DFT results

Crystal & Space group & Theory & Calculated band-gap energy [eV] \\
\hline
K$_4$InTaCl$_{12}$ & No. 166 & DFT-HSE06 & 2.84 \\